{"formula": "the gas-phase dissociative ionization e⁻ + WCl(OH) → W(OH) + Cl⁺ + 2 e⁻", "xc": "PBE0-D3(BJ)//ωB97X-D3(BJ)", "remark": "not checked against measurements; a ground state's spin is unsure", "thermochemical reaction threshold ΔE(0 K) [eV]": 17.81}
{"formula": "electron-induced heterolytic cleavage GeF₄ → GeF₃⁺ + F⁻ in the gas phase", "xc": "CCSD(T)//ωB97X-D3(BJ)", "remark": "not checked against measurements", "thermochemical reaction threshold ΔE(0 K) [eV]": 12.11}
{"formula": "gas-phase dissociative electron attachment e⁻ + HfCp(NH2)3 → HfCp(NH2)2 + NH2⁻", "xc": "PBE0-D3(BJ)//ωB97X-D3(BJ)", "remark": "not checked against measurements", "thermochemical reaction threshold ΔE(0 K) [eV]": 3.69}
{"formula": "process WCl₅(SH)(g) + e⁻ → WCl₄(SH)⁺(g, rearranged) + Cl(g) + 2e⁻", "xc": "ωB97M-V//ωB97X-D3(BJ)", "remark": "not checked against measurements", "thermochemical reaction threshold ΔE(0 K) [eV]": 9.80}
{"formula": "dissociative electron ionisation of an isolated RuO₄ molecule giving neutral RuO₃, O⁺ and 2 outgoing electrons", "xc": "r2SCAN-D4//ωB97X-D3(BJ)", "remark": "not checked against measurements", "thermochemical reaction threshold ΔE(0 K) [eV]": 18.27}
{"formula": "the gas-phase dissociative electron attachment e⁻ + TaMeCl2 → TaCl2 + CH3⁻", "xc": "ωB97M-V//ωB97X-D3(BJ)", "remark": "not checked against measurements; a ground state's spin is unsure", "thermochemical reaction threshold ΔE(0 K) [eV]": 3.06}
{"formula": "the gas-phase dissociative ionization e⁻ + NiCl2(py) → NiCl2 + pyridine⁺ + 2 e⁻", "case": "py: pyridine", "xc": "ωB97M-V//ωB97X-D3(BJ)", "remark": "not checked against measurements", "thermochemical reaction threshold ΔE(0 K) [eV]": 10.50}
{"formula": "gas-phase dissociative ionization e⁻ + HfF4(py) → HfF4⁺ + pyridine + 2 e⁻", "case": "py: pyridine", "xc": "ωB97M-V//ωB97X-D3(BJ)", "remark": "not checked against measurements", "thermochemical reaction threshold ΔE(0 K) [eV]": 15.17}
{"formula": "the gas-phase dissociative ionization e⁻ + GaMe(vinyl) → GaMe⁺ + C2H3 + 2 e⁻", "xc": "CCSD(T)//ωB97X-D3(BJ)", "remark": "not checked against measurements", "thermochemical reaction threshold ΔE(0 K) [eV]": 9.62}
{"formula": "the gas-phase dissociative ionization e⁻ + W(CO)4(PF3) → W(CO)4 + PF3⁺ + 2 e⁻", "xc": "B2GP-PLYP-D3(BJ)//ωB97X-D3(BJ)", "remark": "not checked against measurements", "thermochemical reaction threshold ΔE(0 K) [eV]": 13.19}
{"formula": "fragmentation of a free BiCl molecule into atomic bismuth and the Cl⁻ anion upon electron capture", "xc": "r2SCAN-D4//ωB97X-D3(BJ)", "remark": "not checked against measurements", "thermochemical reaction threshold ΔE(0 K) [eV]": -0.42}
{"formula": "electron-induced heterolytic cleavage SiHClBr → SiHBr⁺ + Cl⁻ in the gas phase", "xc": "B2GP-PLYP-D3(BJ)//ωB97X-D3(BJ)", "remark": "not checked against measurements", "thermochemical reaction threshold ΔE(0 K) [eV]": 8.72}
{"formula": "the gas-phase ion-pair formation e⁻ + SiCpH2 → SiCpH⁺ + H⁻ + e⁻", "xc": "PBE0-D3(BJ)//ωB97X-D3(BJ)", "remark": "not checked against measurements", "thermochemical reaction threshold ΔE(0 K) [eV]": 8.87}
{"formula": "gas-phase dissociative electron attachment e⁻ + SnH2(NMe2) → SnH2⁻ + NMe2", "xc": "CCSD(T)//ωB97X-D3(BJ)", "remark": "not checked against measurements", "thermochemical reaction threshold ΔE(0 K) [eV]": 0.44}
{"formula": "the gas-phase dissociative ionization e⁻ + YI2(OH) → YI2⁺ + OH + 2 e⁻", "xc": "B2GP-PLYP-D3(BJ)//ωB97X-D3(BJ)", "remark": "not checked against measurements", "thermochemical reaction threshold ΔE(0 K) [eV]": 11.93}
{"formula": "reaction Ir(O)H(g) + e⁻ → IrO⁺(g) + H(g) + 2e⁻", "xc": "PBE0-D3(BJ)//ωB97X-D3(BJ)", "remark": "not checked against measurements", "thermochemical reaction threshold ΔE(0 K) [eV]": 12.28}